Crystal, System, Theory, Remark, Mean Bader charge ⟨q_O⟩ of its bonding partners before the recoil [e]
"amorphous Al2O3 bearing OH, reconstructed and then loaded with 0.9 HF per square nanometre", "recoil ejection of AlF(OH) from the surface, AlF(OH) with 2 Al-O bonds to the surface given a translational kick straight out along the normal, its Al starting 2.05 Å under the highest atom, in a 1.11 nm² cell at 0 K", r²SCAN, a learned potential made the glass, -1.67